Computed values

Crystal; Case; Method; Remark; Result
amorphous In-Zn-O with In:Zn = 2:1; "In atom (bonded to 6 O; 3.68 Å from the defect) at an O vacancy (charge +2; the missing O was bonded to 4 In; nearest metals In at 2.3 Å, In at 2.4 Å, In at 2.5 Å, In at 2.8 Å and Zn at 3.4 Å)"; HSE06 on r²SCAN geometries; "such values missed their lab check, which had only other elements; a learned potential made the glass"; ¹¹⁵In NQCC (C_Q) -279 MHz
amorphous In-Ga-O with In:Ga = 2:1; "In atom (bonded to 5 O; 3.79 Å from the defect) at an O vacancy holding two H (charge +2; as one H on metal and a hydroxyl; the missing O was bonded to 2 In and 1 Ga; nearest metals Ga at 1.9 Å, In at 2.2 Å, In at 2.2 Å, In at 3.4 Å and In at 3.7 Å)"; LAK on r²SCAN geometries; "such values missed their lab check, which had only other elements; a learned potential made the glass; the sign means little, as η is near 1"; ¹¹⁵In NQCC (C_Q) 348 MHz
amorphous In-Ga-O with In:Ga = 3:1; In atom (bonded to 6 O at 2.07 to 2.43 Å), no defects, quench #5; HSE06 on r²SCAN geometries; "such values missed their lab check, which had only other elements; a learned potential made the glass"; ¹¹⁵In NQCC (C_Q) 360 MHz
amorphous In-Ga-Zn oxide (In:Ga:Zn = 3:2:1); "In atom (bonded to 5 O; 3.85 Å from the defect) at an O vacancy holding one H (charge +1; as H on metal; the missing O was bonded to 1 In and 2 Ga; nearest metals Ga at 1.7 Å, Ga at 2.1 Å, In at 2.5 Å, Ga at 3.0 Å and Zn at 3.6 Å)"; DFT (r2SCAN); "such values missed their lab check, which had only other elements; a learned potential made the glass"; "¹¹⁵In NQCC (C_Q) 206 MHz; EFG tensor asymmetry 0.47"